Computed values

Within DFT (r2SCAN), Sr3Zn3BiAs2H3 (R3, rhombohedral) is found to have a formation energy of -0.8 eV/atom.
Within hybrid DFT (HSE06), Pt3In (Cmmm) is found to have a formation energy of -0.4 eV/atom.
Within r2SCAN+D3(BJ), LaZnAs (P63/mmc, hexagonal) is found to have a formation energy of -1.0 eV/atom.
Within BEEF-vdW, Ni2CuGa (I-4m2, tetragonal) is found to have a formation energy of -0.2 eV/atom.
Hg3Zn2Te5 (I-4m2, tetragonal) was studied in PET-OMAD-S+D3(BJ) (machine-learned potential), where its formation energy equals -0.1 eV/atom.
Within DFT-LDA, Nb2TaIr (P42/mmc) is found to have a formation energy of -0.4 eV/atom.
Ga4As3Sb (I-42m, tetragonal) was studied in hybrid DFT (HSE06), where its formation energy equals -0.4 eV/atom.
Within r2SCAN+SOC, BaLaIr2Ge2 (P4mm, tetragonal) is found to have a formation energy of -0.7 eV/atom.
Mg4ZnCdO6 (C2/m) was studied in SevenNet-l3i5 (machine-learned potential), where its formation energy equals -2.1 eV/atom.
ScCu3 (P63/mmc, hexagonal) was studied in DFT (r2SCAN), where its formation energy equals -0.2 eV/atom.
Sr4Br3ClI4 (P1) was studied in hybrid DFT (HSE06) (remark: doubtful: it includes the strain energy of another functional's geometry), where its formation energy equals -2.2 eV/atom.
Mg2Si3GeO10 (P-1, triclinic) was studied in PBEsol+D3 (remark: doubtful: it includes the strain energy of another functional's geometry), where its formation energy equals -2.7 eV/atom.
Ti6Ga2BC (Fm-3m, cubic) was studied in PET-MAD-S 1.6 (machine-learned potential), where its formation energy equals -0.6 eV/atom.
In3B2P2Sb3 (R3m) was studied in hybrid DFT (HSE06), where its formation energy equals 0.3 eV/atom.
Within BEEF-vdW, Hf2S2SeTe (P3m1) is found to have a formation energy of -1.3 eV/atom.
SrRhGe3 (I4mm) was studied in DFT (PBEsol), where its formation energy equals -0.6 eV/atom.
Hg3BiClI2 (Pm, monoclinic) was studied in LDA+SOC, where its formation energy equals -0.4 eV/atom.
Within r2SCAN+D3(BJ), α-PbO2-type calcium chloride (remark: doubtful: it includes the strain energy of another functional's geometry) is found to have a formation energy of -2.8 eV/atom. When CaCl2 (hydrophilite, Pnnm) is measured, the formation enthalpy is -795.8 kJ/mol (298.15 K).
Rb2SeCl6 (Fm-3m, cubic) was studied in DFT (r2SCAN), where its formation energy equals -1.3 eV/atom.
Within DFT (r2SCAN), Ba2RhTaO6 (Fm-3m, cubic) is found to have a formation energy of -2.8 eV/atom.
Within DFT (PBEsol), Ti3C (Immm, orthorhombic) is found to have a formation energy of -0.5 eV/atom.
Within hybrid DFT (HSE06), Mo2GaC (R3m, rhombohedral) is found to have a formation energy of -0.1 eV/atom.
Sc3Ru2Pt (Cmmm, orthorhombic) was studied in rev-vdW-DF2 (remark: doubtful: it includes the strain energy of another functional's geometry), where its formation energy equals -0.8 eV/atom.
Mg2Nb2O7 (C2/m, monoclinic) was studied in DFT-LDA, where its formation energy equals -2.9 eV/atom.
C3GeSi6 (R3m, rhombohedral) was studied in hybrid DFT (HSE06), where its formation energy equals 0.3 eV/atom.
Within r2SCAN+SOC, Mg3Ag2In (P4/mmm, tetragonal) is found to have a formation energy of -0.2 eV/atom.
Within DFT (r2SCAN), MgBeZn2O4 (P3m1) is found to have a formation energy of -2.1 eV/atom.
AuCdI3 (C2/m, monoclinic) was studied in rVV10, where its formation energy equals -0.6 eV/atom.
Sc2NiPd (P4/mmm, tetragonal) was studied in optB88-vdW, where its formation energy equals -0.8 eV/atom.
Within AM05, TiAgGa (P4/nmm) (remark: doubtful: it includes the strain energy of another functional's geometry) is found to have a formation energy of -0.2 eV/atom.
Within MACE-MPA-0+D3(BJ) (machine-learned potential), RbAgBr2 (P4/nmm) is found to have a formation energy of -1.2 eV/atom.
Within PET-OMat-S (machine-learned potential), SrSn2Sb2 (R-3m) is found to have a formation energy of -0.4 eV/atom.